Calculated properties

DFT-r2SCAN predicts that NiCu2In (P4/mmm) (at the lattice parameters of NiCu2Al) has a D(E) averaged from about 0.2 eV below to about 0.2 eV above E_F of 0.404 states/eV per atom, an average Fermi velocity of 6.826 10⁵ m/s, a maximum atom-resolved spin moment of 0.000 μB, an orientationally averaged unscreened plasma frequency of 7.334 eV, a free-carrier plasma energy in the ab plane of 7.739 eV and a c-axis Drude plasma frequency of 6.447 eV.

vdW-DF-cx predicts that AgZrZn2 (P4/mmm) has a D(E) averaged from about 0.2 eV below to about 0.2 eV above E_F of 0.559 states/eV per atom and an average Fermi velocity of 5.736 10⁵ m/s.

DFT (LDA) gives TiNbMoZn (P4mm) a D(E) averaged from about 0.2 eV below to about 0.2 eV above E_F of 0.812 states/eV per atom and an average Fermi velocity of 3.010 10⁵ m/s.

r²SCAN+D3(BJ)+SOC predicts that In3SbTe2 (Immm) has a D(E) averaged from about 0.2 eV below to about 0.2 eV above E_F of 0.286 states/eV per atom.

DFT-HSE06 predicts that YLuBiO2 (I4mm) has a D(E) averaged from about 0.2 eV below to about 0.2 eV above E_F of 0.100 states/eV per atom.

r²SCAN+SOC predicts that Al (Cmcm) has a D(E) averaged from about 0.2 eV below to about 0.2 eV above E_F of 0.378 states/eV per atom and an average Fermi velocity of 13.23 10⁵ m/s.

DFT-r2SCAN predicts that MoZn2Al (P4/mmm) (applied [100]–[001] shear of +4.5%) has a D(E) averaged from about 0.2 eV below to about 0.2 eV above E_F of 0.553 states/eV per atom, an average Fermi velocity of 3.755 10⁵ m/s, a strain energy of 9.911 meV/atom and a tangential stress of 4.902 GPa.

LDA+SOC predicts that CoCuAl2 (P4/mmm) (at the lattice parameters of TiCuAl2) has a D(E) averaged from about 0.2 eV below to about 0.2 eV above E_F of 0.734 states/eV per atom, a maximum atom-resolved spin moment of 0.088 μB and a magnitude of the largest atomic orbital magnetic moment of 0.010 μB.

mBEEF predicts that Sc2SnP (Cmcm) has a D(E) averaged from about 0.2 eV below to about 0.2 eV above E_F of 0.382 states/eV per atom.

AM05 predicts that V3NbN4 (Pmm2) (at the lattice parameters of Ta3NbN4) has a D(E) averaged from about 0.2 eV below to about 0.2 eV above E_F of 0.180 states/eV per atom.

DFT-PBEsol gives TaIrCu (Imm2) a D(E) averaged from about 0.2 eV below to about 0.2 eV above E_F of 0.511 states/eV per atom, an average Fermi velocity of 4.845 10⁵ m/s, a shear modulus (VRH average) of 99.32 GPa, a Young's modulus (Voigt–Reuss–Hill average) of 264.2 GPa, an orientationally averaged unscreened plasma frequency of 5.023 eV and a bulk resistivity × MFP, directional mean of 10.64 10⁻¹⁶ Ω m².

LAK predicts that LaIr2Zn2B (P4/mmm) has a D(E) averaged from about 0.2 eV below to about 0.2 eV above E_F of 0.221 states/eV per atom.

r²SCAN+SOC gives BaAs2InS4 (I222) (on the lattice of BaAu2InS4) a D(E) averaged from about 0.2 eV below to about 0.2 eV above E_F of 0.249 states/eV per atom.

DFT (LDA) gives Sr2MgAg (R3m) a D(E) averaged from about 0.2 eV below to about 0.2 eV above E_F of 0.737 states/eV per atom and an average Fermi velocity of 4.595 10⁵ m/s.

DFT-HSE06 predicts that LaNi3ZnAl (P2/m) has a D(E) averaged from about 0.2 eV below to about 0.2 eV above E_F of 0.487 states/eV per atom.

SCAN+rVV10 predicts that Ga2At3 (I41/amd) (+0.75% biaxial strain in the (110) plane) (remark: doubtful) has a D(E) averaged from about 0.2 eV below to about 0.2 eV above E_F of 0.121 states/eV per atom.

DFT (LDA) predicts that Pt5Pd (P4/mmm) has a D(E) averaged from about 0.2 eV below to about 0.2 eV above E_F of 1.825 states/eV per atom.

vdW-DF-cx predicts that Ta5W2 (R-3m) has a D(E) averaged from about 0.2 eV below to about 0.2 eV above E_F of 0.981 states/eV per atom.

DFT (LDA) gives Ti2Co (I4/mmm) (at 2 GPa) a D(E) averaged from about 0.2 eV below to about 0.2 eV above E_F of 1.010 states/eV per atom, an average Fermi velocity of 2.511 10⁵ m/s and a maximum atom-resolved spin moment of 0.000 μB.

optB88-vdW predicts that cubic ZrAl3 (at the lattice parameters of ZrPt3) has a D(E) averaged from about 0.2 eV below to about 0.2 eV above E_F of 0.448 states/eV per atom and an average Fermi velocity of 7.197 10⁵ m/s.

DFT-HSE06 predicts that CaCuSn (P4/nmm) has a D(E) averaged from about 0.2 eV below to about 0.2 eV above E_F of 0.436 states/eV per atom.

r²SCAN+SOC gives LaRu2Al2 (I4/mmm) a D(E) averaged from about 0.2 eV below to about 0.2 eV above E_F of 0.523 states/eV per atom.

DFT-HSE06 gives Ta2Co (I4/mcm) a D(E) averaged from about 0.2 eV below to about 0.2 eV above E_F of 0.642 states/eV per atom.

MS1 predicts that L11 PtCu ((11-20)-plane biaxial strain: +1.5%) has a D(E) averaged from about 0.2 eV below to about 0.2 eV above E_F of 0.430 states/eV per atom, an average Fermi velocity of 7.436 10⁵ m/s, a strain energy of 6.006 meV/atom and a half-trace of the in-plane stress tensor (compression negative) of 6.095 GPa.

DFT-r2SCAN gives RuW2C2N (Amm2) a D(E) averaged from about 0.2 eV below to about 0.2 eV above E_F of 0.292 states/eV per atom, an orientationally averaged unscreened plasma frequency of 3.322 eV and a bulk resistivity × MFP, directional mean of 19.01 10⁻¹⁶ Ω m².

BEEF-vdW predicts that HgPbSn2Te4 (P2/m) has a D(E) averaged from about 0.2 eV below to about 0.2 eV above E_F of 0.338 states/eV per atom.

MS-B86bl gives Au2GeTe3 (Imm2) a D(E) averaged from about 0.2 eV below to about 0.2 eV above E_F of 0.250 states/eV per atom.

r²SCAN-L predicts that Ta2PtAl3 (P3m1) has a D(E) averaged from about 0.2 eV below to about 0.2 eV above E_F of 0.718 states/eV per atom.

WC predicts that AlCu (P6/mmm) (+2.4% uniaxial strain along [1-100], other dimensions held) has a D(E) averaged from about 0.2 eV below to about 0.2 eV above E_F of 0.312 states/eV per atom.

WC predicts that RuAl5 (P2/m) has a D(E) averaged from about 0.2 eV below to about 0.2 eV above E_F of 0.404 states/eV per atom.

DFT-r2SCAN gives Ti2NAs (R3m) a D(E) averaged from about 0.2 eV below to about 0.2 eV above E_F of 0.185 states/eV per atom, an average Fermi velocity of 3.878 10⁵ m/s, an orientationally averaged unscreened plasma frequency of 2.359 eV, a free-carrier plasma energy in the ab plane of 2.443 eV, a c-axis Drude plasma frequency of 2.180 eV and a bulk resistivity × MFP, directional mean of 38.91 10⁻¹⁶ Ω m².

WC predicts that VAu3 (P4/mmm) (at the lattice parameters of NbAu3) has a D(E) averaged from about 0.2 eV below to about 0.2 eV above E_F of 0.950 states/eV per atom and an average Fermi velocity of 3.580 10⁵ m/s.